Computed values

Within HSE06, AgCuF4 (P21) is found to have an average altermagnetic spin splitting (HSE06) of 0.051 eV.
Within r2SCAN+rVV10, GeAs2S5 (P21/c, monoclinic) is found to have a theoretical direct band gap of 2.00 eV.
MgSb2SiTe6 (P-3, trigonal) was studied in r2SCAN+rVV10, where its crystal density equals 5.62 g/cm3, its decomposition energy (negative if stable) equals 35 meV/atom, its cohesion energy equals 3.00 eV per atom and its Fermi-level density of states equals 0.32 per eV per atom.
Within r2SCAN, GeO2 (I4/m, tetragonal) is found to have a G-modulus of 62 GPa and a Young's modulus of elasticity of 162 GPa. Experimentally, GeO2 (amorphous) has a shear modulus of 18.7 GPa (glass, listed for glass transition range). Experimentally, GeO2 (amorphous, vitreous) has a Young's modulus of 45 GPa (77 K).